Calculated properties

[DFT-HSE06] Mg3HgS2SeTe (space group Cm): volume = 26.9 Å³ per atom
[DFT-PBEsol] tetragonal SbScZn2 (space group I4/mmm, #139): volume = 18.6 Å³ per atom